Calculated properties

TiVO3 (R3c), -2.4% biaxial strain in the (11-20) plane | PBE+U | net spin moment 0.60 μ_B/atom
orthorhombic Mg3YFeZn (Cmmm) | DFT (PBE) | net spin moment 0.26 μ_B/atom